Simulation summary

SOGGA gives a two-dimensional (2D) nanosheet of In4Ga2Te3Se3 (space group Cm) (layer number N = 1) (remark: doubtful: it includes the strain energy of another functional's geometry) an E_f of -0.31 eV atom⁻¹.
rMS-RPBEl gives LaPdGa (space group P-6m2) an E_f of -0.85 eV atom⁻¹.
DFT-PBEsol predicts that BaUSi2O8 (space group Cmcm) has an E_f of -3.02 eV atom⁻¹.
DFT-PBEsol gives Sc3Ru2Ir (space group P4/mmm) an E_f of -0.68 eV atom⁻¹.
PET-OMat-S (machine-learned potential) predicts that Nb2W2Mo (space group Fmm2) has an E_f of -0.03 eV atom⁻¹.
SCAN gives GaSi2GeC3N (space group Pm) (remark: doubtful: it includes the strain energy of another functional's geometry) an E_f of -0.21 eV atom⁻¹.
optB88-vdW gives RbNbS3 (space group Cmc21) (remark: doubtful: it includes the strain energy of another functional's geometry) an E_f of -1.43 eV atom⁻¹.
DFT-PBEsol predicts that Cu2BiSbS2F4 (space group Amm2) has an E_f of -1.29 eV atom⁻¹.
DFT (LDA) predicts that ordered WGe0.2Si1.8 (space group I4mm) (remark: doubtful: it includes the strain energy of another functional's geometry) has an E_f of -0.38 eV atom⁻¹.
DFT-r2SCAN predicts that andalusite (Al2SiO5) has an E_f of -3.21 eV atom⁻¹. In experiments on it, the formation enthalpy is -2590.3 kJ/mol (andalusite, 298 K).
DFT-r2SCAN gives TiNbSi4 (space group C2/m) an E_f of -0.47 eV atom⁻¹.
DFT-PBEsol gives NdAlSi2 (space group P-3m1) an E_f of -0.52 eV atom⁻¹.
PET-OMat-S (machine-learned potential) gives palladium phosphide sulfide (space group P2_13) an E_f of -0.38 eV atom⁻¹.
DFT-r2SCAN gives Fr2NiHF3 (space group Fmm2) an E_f of -1.95 eV atom⁻¹.
N12 gives Sc5Co4Sn (space group P4/mmm) (remark: doubtful: it includes the strain energy of another functional's geometry) an E_f of -0.42 eV atom⁻¹.
DFT-PBEsol predicts that Ru4IrRh3Co6 (space group Pm) has an E_f of 0.11 eV atom⁻¹.
DFT-PBEsol gives Pd4Mg3Al (space group Im-3m) an E_f of -0.76 eV atom⁻¹.
RPA@r2SCAN gives SiSO (space group I212121) an E_f of -1.85 eV atom⁻¹.
PET-OMat-S (machine-learned potential) gives TiCoNi2Si2 (space group P21/m) an E_f of -0.65 eV atom⁻¹.
DFT-r2SCAN predicts that CaZn3Al (space group I4mm) has an E_f of -0.24 eV atom⁻¹.
DFT-HSE06 predicts that Ag2TcI6 (space group R-3) (remark: doubtful: it includes the strain energy of another functional's geometry) has an E_f of -0.21 eV atom⁻¹.
DFT-r2SCAN predicts that silver aluminum telluride (space group P2_1/c) has an E_f of -0.39 eV atom⁻¹.
DFT-HSE06 gives ZrTi4Mn (space group C2/m) (remark: doubtful: it includes the strain energy of another functional's geometry) an E_f of 0.18 eV atom⁻¹.
DFT-PBEsol gives LuY2Fe9 (space group R-3m) an E_f of -0.08 eV atom⁻¹.